Calculated properties

Compound & Symmetry & Theory & Total magnetic moment per atom [μ_B/atom] \\
\hline
Cr$_{4}$LuScSi$_{4}$ & C2/m, No. 12 & r2SCAN & 0.00 \\
Ni$_{8}$Sc$_{3}$Ti$_{5}$ & Pm$\bar{3}$m, No. 221 & r2SCAN & 0.00 \\